Computed values

Calculations on In2Mo3O12 (space group Pbcn) with r2SCAN meta-GGA (remark: has imaginary modes) yield an electronic contribution to the dielectric constant of 2.96, an ionic dielectric constant of 3.39, a n of 1.72, a birefringence Δn of 0.027, a below-gap reflectance of 0.070 and an electronic polarizability volume of 29.7 Å³ per formula unit.